Computed values

Formula, Case, Method, Remark, Result
pristine Cu(111), "ordered monolayer of the alkyne C12H5F17 (R-C≡CH → RCC* + ½ H2, R = 1H,1H,2H,2H-perfluorodecyl), grafting density 2.6 molecules/nm², 1 per simulation cell", rev-vdW-DF2, this kind of calculation missed its lab check; such changes were mostly too negative, work function difference (coated minus uncoated) -0.16 eV
"HfO2(001) (monoclinic, clean surface)", "ordered monolayer of the carboxylic acid C9H18O2 (R-COOH → RCOO* + H*, R = octyl, H* on a surface anion), grafting density 3.79 molecules/nm², 1 per simulation cell", BEEF-vdW on rev-vdW-DF2 geometries, this kind of calculation missed its lab check; such changes were mostly too negative; includes a rearrangement of the surface, "work function change upon coating (vacuum level shift, no band bending) -1.87 eV"
"hydroxylated α-Al2O3(0001), with 15.3 bridging OH per nm²", "ordered monolayer of the silanetriol C11H26O3Si (O-H* + R-Si(OH)3 → O-Si(OH)2R* + H2O, R = undecyl), 3.41 molecules per nm², 2 per cell", r2SCAN+rVV10 on rev-vdW-DF2 geometries, this kind of calculation missed its lab check; such changes were mostly too negative; the silanes aren't cross-linked, "work function change upon coating (vacuum level shift, no band bending) 1.55 eV"
pristine W(110), "ordered monolayer of the thiol C12H26S (R-SH → RS* + ½ H2, R = dodecyl), grafting density 4.72 molecules/nm², 1 per simulation cell", rev-vdW-DF2, this kind of calculation missed its lab check; such changes were mostly too negative, work function difference (coated minus uncoated) -2.28 eV